| crystal | symmetry | system | functional | remark | result |
|---|---|---|---|---|---|
| 4H-silicon carbide | - | +1.5% isotropic strain within the (0001) plane | PET-OMAD-S+D3(BJ) (machine-learned potential) | - | E_strained − E_unstrained 8.226 meV atom⁻¹; average in-plane stress (tensile positive) 8.376 GPa |
| BaSrHfZrO6 | Pmmm | +1.5% [001]/[010] shear strain | MACE-MPA-0 (machine-learned potential) | doubtful: the cells may differ in a second way, such as a distortion that only some of them made, so their differences needn't come from the stated change | E_strained − E_unstrained -2.129 meV atom⁻¹; shear component of the stress tensor 0.891 GPa |
| Al7PAs6 | Imm2 | -0.5% isotropic strain within the (001) plane | DFT (PBE) | - | E_strained − E_unstrained 0.403 meV atom⁻¹; average in-plane stress (tensile positive) -0.555 GPa |
| BaSrTi2O6 | Pmm2 | +2.25% uniaxial strain along [100] | rigid-ion Morse (force field) | doubtful | E_strained − E_unstrained 2.680 meV atom⁻¹; axial stress under uniaxial loading (tensile positive) 3.003 GPa |
| arsenopyrite iron arsenic sulfide | - | -3% isotropic strain within the (100) plane | PET-OMat-S (machine-learned potential) | - | E_strained − E_unstrained 34.03 meV atom⁻¹; average in-plane stress (tensile positive) -13.50 GPa |
| WC-type NbN | P-6m2 | +3% uniaxial strain along [1-100] | PET-MAD-S 1.6 (machine-learned potential) | - | E_strained − E_unstrained 12.86 meV atom⁻¹; axial stress under uniaxial loading (tensile positive) 12.56 GPa |
| WHfO4 | Cmmm | +2.4% biaxial strain in the (001) plane | MACE-MPA-0 (machine-learned potential) | doubtful: it relaxed to a cell whose proportions differ from the given one's by over 8% | E_strained − E_unstrained 10.59 meV atom⁻¹; average in-plane stress (tensile positive) 5.582 GPa |
| ScCuS2 | P3m1 | -2.4% axial strain along [0001] at fixed cross-section | RPBE | - | E_strained − E_unstrained 4.924 meV atom⁻¹; axial stress under uniaxial loading (tensile positive) -3.343 GPa |
| RhSn | P213 | +0.5% uniaxial strain along [110] | DFT-LDA | - | E_strained − E_unstrained 0.204 meV atom⁻¹; axial stress under uniaxial loading (tensile positive) 0.855 GPa |
| HfZrNb2O8 | Pmm2 | +2.25% (001) biaxial strain, out-of-plane dimension fixed | DFT (PBE) | - | E_strained − E_unstrained 18.61 meV atom⁻¹; average in-plane stress (tensile positive) 11.82 GPa |
| Fe2PtNi5 | Pmm2 | +3% axial strain along [001] at fixed cross-section | PET-OMat-S (machine-learned potential) | - | E_strained − E_unstrained 8.024 meV atom⁻¹; axial stress under uniaxial loading (tensile positive) 7.247 GPa |
| zinc-blende ZnS | F-43m | -3.6% (001) biaxial strain, out-of-plane dimension fixed | DFT-LDA | - | E_strained − E_unstrained 31.15 meV atom⁻¹; average in-plane stress (tensile positive) -8.021 GPa |
| Zn5SSe2Te2 | R3m | -1.2% uniaxial strain parallel to [11-20] | DFT (PBE) | - | E_strained − E_unstrained 0.851 meV atom⁻¹; axial stress under uniaxial loading (tensile positive) -0.834 GPa |
| cubic cadmium telluride | - | +1.6% axial strain along [001] at fixed cross-section | Stillinger-Weber (force field) | - | E_strained − E_unstrained 1.207 meV atom⁻¹; axial stress under uniaxial loading (tensile positive) 0.697 GPa |
| GeSi7 | R3 | -4.5% (0001) biaxial strain, out-of-plane dimension fixed | Tersoff (force field) | - | E_strained − E_unstrained 54.91 meV atom⁻¹; average in-plane stress (tensile positive) -11.48 GPa |
| SrAu5 | P6/mmm | +1.5% uniaxial strain along [0001], other dimensions held | PET-OMat-S (machine-learned potential) | - | E_strained − E_unstrained 1.881 meV atom⁻¹; axial stress under uniaxial loading (tensile positive) 1.816 GPa |
| antimony trisulfide | - | 2D sheet, ε = +4.8% along the shortest lattice translation, zero transverse strain | DFT (PBE) | - | E_strained − E_unstrained 13.88 meV atom⁻¹; uniaxial stress as force per unit width (positive for tension) 3.398 N/m |
| CsCl-type cesium bromide | Pm-3m | -2.4% isotropic strain within the (110) plane | DFT-LDA | - | E_strained − E_unstrained 6.341 meV atom⁻¹; average in-plane stress (tensile positive) -1.262 GPa |
| HfZr4V2N7 | Cm | -2% isotropic strain within the (001) plane | PET-MAD-S 1.6 (machine-learned potential) | - | E_strained − E_unstrained 13.00 meV atom⁻¹; average in-plane stress (tensile positive) -9.347 GPa |
| Sc2InAlO6 | R3 | +1% isotropic strain within the (0001) plane | DFT (PBEsol) | - | E_strained − E_unstrained 2.545 meV atom⁻¹; average in-plane stress (tensile positive) 3.940 GPa |
| Hg3Zn5Se8 | Pm | +2% biaxial strain in the (001) plane | DFT-LDA | - | E_strained − E_unstrained 6.436 meV atom⁻¹; average in-plane stress (tensile positive) 2.110 GPa |
| PbSnP2 | R3m | +1.5% biaxial strain in the (0001) plane | DFT-LDA | - | E_strained − E_unstrained 3.708 meV atom⁻¹; average in-plane stress (tensile positive) 1.292 GPa |
| LiGaMo2O8 | P-1 | -3.6% (010) biaxial strain, out-of-plane dimension fixed | r2SCAN meta-GGA | - | E_strained − E_unstrained 16.80 meV atom⁻¹; average in-plane stress (tensile positive) -5.990 GPa |
| rock-salt silver chloride | Fm-3m | +0.75% uniaxial strain parallel to [110] | MACE-MPA-0+D3(BJ) (machine-learned potential) | - | E_strained − E_unstrained 0.054 meV atom⁻¹; axial stress under uniaxial loading (tensile positive) 0.108 GPa |
| MgZn2O3 | Cmc21 | +1.6% uniaxial strain along [010] | PET-OMat-S (machine-learned potential) | - | E_strained − E_unstrained 1.255 meV atom⁻¹; axial stress under uniaxial loading (tensile positive) 2.046 GPa |
| Ga3AlN4 | Cm | -2.4% uniaxial strain parallel to [001] | GFN1-xTB (tight binding) | - | E_strained − E_unstrained 3.360 meV atom⁻¹; axial stress under uniaxial loading (tensile positive) -3.485 GPa |
| In3Al2As5 | Cm | -0.75% biaxial strain in the (001) plane | DFT (PBEsol) | - | E_strained − E_unstrained 0.953 meV atom⁻¹; average in-plane stress (tensile positive) -0.778 GPa |
| LuSc3Ga2Al2O12 | R3 | +1.2% uniaxial strain along [0001] | r²SCANh | doubtful: it includes the strain energy of another functional's geometry | E_strained − E_unstrained 4.012 meV atom⁻¹ |
| cubic strontium titanate | - | -0.75% isotropic strain within the (111) plane | rigid-ion Morse (force field) | - | E_strained − E_unstrained 1.637 meV atom⁻¹; average in-plane stress (tensile positive) -2.935 GPa |
| GeSiO4 | Cmmm | -2% biaxial strain in the (001) plane | rigid-ion Morse (force field) | - | E_strained − E_unstrained 11.34 meV atom⁻¹; average in-plane stress (tensile positive) -10.70 GPa |
| Ti3Co3Si2Ge | P-6 | +2% biaxial strain in the (0001) plane | CHGNet 0.3.0 (machine-learned potential) | - | E_strained − E_unstrained 4.669 meV atom⁻¹; average in-plane stress (tensile positive) 2.662 GPa |
| hexagonal cadmium sulfide | - | -1.6% isotropic strain within the (0001) plane | Stillinger-Weber (force field) | - | E_strained − E_unstrained 5.644 meV atom⁻¹; average in-plane stress (tensile positive) -2.330 GPa |